With r²SCAN, we obtain for MoSc2O5 [P63/mmc] an atomic volume of 11.6 Å^3/atom. Calculations on the (100) surface of NbMoMn4InSn [P4/mmm] with r²SCAN yield an E_surf of 1.39 J/m2.